Calculated properties

Compound, Space group, Case, Theory, Remark, Net spin moment of the cell [μB], Largest spin moment on one atom [μB]
Rb2P3, Fmmm, "neutral P vacancy (site 1 of 2), 30-atom cell", GGA-PBEsol, -, 1, 0.129
CuAu-ordered copper indium sulfide, -, "Ru substituting for In (Ru_{In}), 1 in 8", r2SCAN+rVV10, -, 1, 0.635
HfPtS6Zr, P3m1, "neutral vacancy on the S sublattice (V_{S}) (site 3 of 6), 36-atom cell", r2SCAN+D3(BJ), "doubtful: the moment doesn't fit the electron count, so bands are partly filled on this k-mesh", 1.874, 0.237
GaSe2Y, R-3m, "neutral Se on the Ga site (Se_{Ga}), 28-atom cell", mBJ, -, 3, 1.430
Al3AsInP3, Cm, "neutral vacancy on the In sublattice (V_{In}), 48-atom cell", revTPSS, "doubtful: the moment doesn't fit the electron count, so bands are partly filled on this k-mesh", 2, 0.294
ramsdellite titanium dioxide, Pnma, "H substituting for O (H_{O}) (site 2 of 2), 1 in 16", GGA-PBEsol, -, 0.995, 0.208
NaGdS2, R-3m, "neutral Na vacancy, 28-atom cell", HSE12, -, 48, 6.877
Mg2O3Zn, P-3m1, "neutral vacancy on the Zn sublattice (V_{Zn}), 24-atom cell", r2SCAN meta-GGA, -, 2, 0.216
Li4NCl, C2/m, "Mn substituting for Li (6-fold site), under -1.5% of biaxial strain in the (10-10) plane (on the ordered crystal's own axes), 1 in 16", GGA-PBEsol, -, 3.936, 3.253
zinc cyanamide, C2, "Se substituting for N (Se_{N}), 1 in 16", r2SCAN meta-GGA, -, 1, 0.167
wurtzite-derived beryllium silicon nitride, -, "W substituting for Si (W_{Si}), 1 in 16", TASK, -, 1.999, 1.521
Cd4Mg2SeTe5, P3m1, "I substituting for Te (I_{Te}) (site 1 of 5), 1 in 15", MS0, "doubtful: the moment doesn't fit the electron count, so bands are partly filled on this k-mesh", 0.555, 0.033
As8Sc3Y5, R-3m, "neutral vacancy on the As sublattice (V_{As}) (next to 3 Sc and 3 Y), 32-atom cell", r2SCAN meta-GGA, doubtful, 0.001, 0.000
In3Al2AsSb4, Imm2, "neutral Al vacancy (next to 2 As and 2 Sb), 30-atom cell", GGA-PBEsol, doubtful, 0.279, 0.025
HgK2P2Rb2, R-3m, "S substituting for P (S_{P}), 1 in 8", GGA-PBEsol, doubtful, 0.225, 0.004
cadmium diarsenide, I4122, "Pb substituting for As (Pb_{As}), 1 in 16", LAK, -, 1, 0.357